Calculated properties

- Rh2O3(II)-type gallia, +2% axial strain along [001] at fixed cross-section: DD-r2SCANH theoretical smallest direct gap 5.326 eV [experiment: unstrained Ga2O3 (β, C2/m): smallest direct gap 4.9 eV (ARPES)]
- Na2CsNbO4 [I-42m], -3% biaxial strain in the (001) plane, other dimensions held: DFT (r2SCAN) theoretical VBM–CBM gap 4.6 eV
- B2 PdAl: DFT (PBEsol) λ_e-ph 0.443, electron MFP at room temperature 13.82 nm
- cubic BaCd4La [F-43m, no. 216]: AM05 average volume per atom 27 Å³ per atom
- pyrochlore Lu2V2O7: MACE-MPA-0 (machine-learned potential) lowest zone-centre optic mode frequency (negative when imaginary) 45.49 cm-1
- Ga4AlP2As3 [R3m]: DFT (LDA) E_form -0.4 eV atom⁻¹
- Pt5Al [P4/mmm]: PET-OMAD-S (machine-learned potential) Hill-averaged shear modulus G_H 59.83 GPa, Hill-averaged Young's modulus 165.7 GPa, C11 350.2 GPa, C12 159.6 GPa, C13 211.4 GPa, C33 293.7 GPa
- tetragonal YPtInAl4 [P4/mmm, no. 123]: DFT (PBEsol) lowest zone-centre optic mode frequency (negative when imaginary) 88.61 cm-1, phonon-limited in-plane resistivity ρ_ab at room temperature 14.27 micro-ohm cm, c-axis electron-phonon resistivity at room temperature 35.83 micro-ohm cm, λ_e-ph 0.395, electron MFP at room temperature 8.835 nm